Simulation summary

θ-Al<sub>2</sub>O<sub>3</sub> (space group C2/m), F<sub>O</sub>–V<sub>O</sub>, lowest-energy configuration for each charge state by HSE06 (remark: the supercell may bias an open shell's anisotropy; its two charges lie on unlike sites or axes; a charge isn't stable at this strain; not checked against measurements) → transition level above the valence band top at +2% biaxial strain in the (001) plane (0/-1) 5.581 eV
4H-SiC, B<sub>C</sub>–O<sub>i</sub>, lowest-energy configuration for each charge state by HSE06 (remark: a charge isn't stable at this strain; not checked against measurements) → transition level above the valence band top at +2% biaxial strain in the (001) plane (+2/+1) -0.119 eV, transition level above the valence band top at -1% strain under uniaxial stress along [100] in the most favourable orientation (+2/+1) -0.004 eV, transition level above the valence band top at +1% strain under uniaxial stress along [100] in the most favourable orientation (+2/+1) -0.008 eV
quartz (SiO<sub>2</sub>) (space group P3<sub>2</sub>21), O<sub>i</sub>–O<sub>i</sub>, lowest-energy configuration for each charge state by HSE06 (remark: the supercell may bias an open shell's anisotropy; depends on the cell's size; it may have changed its form; not checked against measurements) → transition level above the valence band top at +2% biaxial strain in the (001) plane (0/-1) 4.176 eV
orthorhombic HfO<sub>2</sub> (space group Pca2<sub>1</sub>), N<sub>O</sub>–V<sub>O</sub>, lowest-energy configuration for each charge state by HSE06 (remark: the supercell may bias an open shell's anisotropy; its two charges lie on unlike sites or axes; a charge isn't stable at this strain; not checked against measurements) → transition level above the valence band top at +2% biaxial strain in the (001) plane (0/-1) 4.008 eV
zircon-type HfSiO<sub>4</sub>, point defect Si<sub>Hf</sub>, lowest-energy configuration for each charge state by HSE06 (remark: the supercell may bias an open shell's anisotropy; it may have changed its form; not checked against measurements) → transition level above the valence band top at +2% biaxial strain in the (001) plane (-1/-2) 5.211 eV
HfZrO4 (space group Pc), N on O's site next to a vacancy of O, an ordered alloy, in its lowest form at each charge by HSE06 (remark: the supercell may bias an open shell's anisotropy; its two charges lie on unlike sites or axes; a charge isn't stable at this strain; not checked against measurements) → transition level above the valence band top at +2% biaxial strain in the (001) plane (+1/0) 4.047 eV
anatase (TiO<sub>2</sub>), Al<sub>Ti</sub>–N<sub>O</sub>, lowest-energy configuration for each charge state by HSE06 (remark: an unsure charge correction; the supercell may bias an open shell's anisotropy; a charge isn't stable at this strain; not checked against measurements) → transition level above the valence band top at +2% biaxial strain in the (001) plane (+4/+1) 2.409 eV
wurtzite AlN (space group P63mc), B on Al's site next to a vacancy of N, in its lowest form at each charge by HSE06 (remark: a charge isn't stable at this strain; not checked against measurements) → transition level above the valence band top at +2% biaxial strain in the (001) plane (0/-1) 4.299 eV
Si, point defect Te<sub>Si</sub>, lowest-energy configuration for each charge state by HSE06 (remark: a charge isn't stable at this strain) → transition level above the valence band top at +2% biaxial strain in the (001) plane (+1/0) 0.821 eV